Computed values

When Cs2KRbAu4Se4 in Imm2 (+2% uniaxial strain along [100], other dimensions held) is calculated with DFT-r2SCAN (remark: without LO-TO splitting), the maximum zone-center phonon frequency (no LO-TO splitting) is 230 1/cm.